Simulation summary

Q: What does GGA-PBEsol give for the (10-10) surface plane of L11 NiCu (5.7 Å slab)?
A: The work function is 4.92 eV.

Task: estimate the MACE-MPA-0 (machine-learned potential) result for MoW3Pt6Au6 (space group I4mm).
Answer: compression modulus 199 GPa

Task: estimate the PET-OMAD-S+D3(BJ) (machine-learned potential) result for Cu4Br3Cl (space group P-43m).
Answer: polycrystalline shear wave velocity 1.330 km/s and θ_D from elastic constants 165.2 K

Task: estimate the PBEsol+D3(BJ) result for the point defect Te_I (next to 2 Cd) in CdHgI4 (space group P-4m2) (25% Te doping) (remark: doubtful).
Answer: total spin magnetic moment of the cell 0.291 Bohr magnetons and largest single-site spin moment (m_max) 0.141 Bohr magnetons

Measurements on Al2Si2O7 (phase not stated) find a formation enthalpy of -767.5 kcal/mol, or -3.026 eV/atom (298 K).
Q: What does r²SCAN give for Al2Si2O7 (space group C2/c)?
A: The formation energy is -3.20 eV atom⁻¹.

Q: What does MACE-MPA-0 (machine-learned potential) give for the (1 0 0) surface plane of hafnium titanate (space group Pmn2_1) (5.8 Å slab)?
A: The specific surface energy is 0.38 J m-2.

Q: What does GGA-PBE give for K3NaAu8 (space group P3m1)?
A: The ρ is 10.33 g/cm^3, the nearest-neighbor distance averaged over all atoms is 3.029 Å, the lattice constant a is 5.724 Å, the c-axis lattice parameter is 9.719 Å, the average nearest-neighbor distance around K (CN = 16) is 3.446 Å and the average nearest-neighbor distance around Na (CN = 16) is 3.413 Å.

Task: estimate the HSE06@PBE result for an isolated sheet of PbSnO2 (space group P4/nmm) (5-layer) (remark: doubtful).
Answer: electron affinity (EA) 2.59 eV

Q: What does LDA give for a neutral V vacancy in HfVH4 (space group R-3m) (24-atom cell, from the pure elements) (remark: doubtful: it includes the strain energy of another functional's geometry)?
A: The ΔE_f is 1.41 eV.

Q: What does LDA give for the (10-11) surface plane of CaAl2Si2-type BaCd2As2 (10.4 Å slab)?
A: The ionization potential is 4.50 eV.

Q: What does GGA-PBE give for the (1 1 0) surface plane of zinc-blende gallium antimonide (17.6 Å slab)?
A: The specific surface energy is 0.46 J m-2.

Q: What does PBE+D3 give for the neutral point defect In_Ga (site 1 of 2) in In2Ga3Sb5 (space group C2) (calculated in a cell of 30 atoms)?
A: The calculated electronic gap between occupied and empty levels is 0.000 eV.

Q: What does GGA-PBEsol give for the (0 0 1) surface plane of hafnium oxysulfide (space group P2_13) (8.4 Å slab)?
A: The specific surface energy is 1.59 J m-2.

Task: estimate the BLYP+D3 result for In8Se7S (space group Pm) (remark: doubtful: it includes the strain energy of another functional's geometry).
Answer: formation energy -0.65 eV atom⁻¹

Q: What does HSE give for the (0 0 1) surface plane of orthorhombic indium monosulfide (space group Pnnm) (3.9 Å slab)?
A: The electron affinity (EA) is 3.73 eV.

Task: estimate the HSE result for Ba2CaMoO6 (space group I4/m).
Answer: calculated width of the largest electronic gap close to E_F 3.643 eV and calculated electronic gap between occupied and empty levels 3.643 eV